DFT results

PNO5 (P21, no. 4) was studied in r2SCAN+rVV10, where its calculated energy gap equals 3.5 eV. Within hybrid DFT (HSE06), CoNaH4 (Imma, no. 74) is found to have a calculated minimum direct band gap of 0.90 eV.